Computed values

W substituting for Al at the Σ5 (210)[001] symmetric tilt grain boundary in L1_2-Al3Sc, preferred segregation site, areal solute density 1/1.12 nm⁻² by r2SCAN meta-GGA → shortest W-Al distance from the solute 2.67 angstrom, shortest W-Sc distance from the solute 2.93 angstrom, Voronoi cell volume of the W solute 15.9 Å^3